Simulation summary

Formula  Space group  Case  Functional  Result
tolbachite (CuCl$_2$)  -  isolated sheet, 2 layers  r²SCAN+D3(BJ)  mean NN distance 2.278 Å; vertical distance between the top and bottom atoms 8.476 Å; average interlayer spacing 5.748 Å
InGa$_2$Sb$_3$  I$\bar{4}$m2, no. 119  (100) surface, 4.4 Å film  r²SCAN  mean NN distance 2.648 Å; slab thickness d between the centres of the outermost atoms 3.634 Å; minimum atomic pair distance r$_{min}$ 2.608 Å
Ta$_2$NbP$_3$  P$\bar{6}$2m, no. 189  (10$\bar{1}$0) surface, 9.9 Å film  r²SCAN  mean NN distance 2.491 Å; slab thickness d between the centres of the outermost atoms 8.640 Å; minimum atomic pair distance r$_{min}$ 2.450 Å
CuNi  P4/mmm, no. 123  (110) surface, 7.0 Å film  GGA-PBEsol  mean NN distance 2.425 Å; slab thickness d between the centres of the outermost atoms 5.352 Å; minimum atomic pair distance r$_{min}$ 2.376 Å
NiSi  Pmmn, no. 59  (001) surface, 18.7 Å film  GGA-PBEsol  mean NN distance 2.331 Å; slab thickness d between the centres of the outermost atoms 17.22 Å; minimum atomic pair distance r$_{min}$ 2.325 Å
MgO  Fm-3m  (001) surface, 4.3 Å film  GGA-PBE  mean NN distance 2.127 Å; slab thickness d between the centres of the outermost atoms 2.187 Å; minimum atomic pair distance r$_{min}$ 2.127 Å
kotulskite (PdTe)  P63/mmc  (11-20) surface, 8.4 Å film  GGA-PBE  mean NN distance 2.714 Å; slab thickness d between the centres of the outermost atoms 6.356 Å; minimum atomic pair distance r$_{min}$ 2.691 Å
B2 PdIn  -  (110) surface, 11.5 Å film  GGA-PBEsol  mean NN distance 2.757 Å; slab thickness d between the centres of the outermost atoms 9.468 Å; minimum atomic pair distance r$_{min}$ 2.705 Å
monoclinic Al2GaInP4  Cm  (010) surface plane, 9.9 Å film  GGA-PBE  mean NN distance 2.383 Å; slab thickness d between the centres of the outermost atoms 8.620 Å; minimum atomic pair distance r$_{min}$ 2.327 Å
Li$_2$ZnSi$_3$  P3m1, no. 156  (11$\bar{2}$0) surface, 4.1 Å film  GGA-PBE  mean NN distance 2.436 Å; slab thickness d between the centres of the outermost atoms 2.737 Å; minimum atomic pair distance r$_{min}$ 2.329 Å
ordered PbS$_{0.6}$Se$_{0.4}$  R$\bar{3}$m, no. 166  (11$\bar{2}$0) surface, 4.2 Å film  r²SCAN  mean NN distance 2.749 Å; slab thickness d between the centres of the outermost atoms 2.093 Å; minimum atomic pair distance r$_{min}$ 2.713 Å
ordered Ga$_{0.75}$Al$_{0.25}$N  C2/m, no. 12  (010) surface, 4.5 Å film  GGA-PBE  mean NN distance 2.043 Å; slab thickness d between the centres of the outermost atoms 2.984 Å; minimum atomic pair distance r$_{min}$ 1.973 Å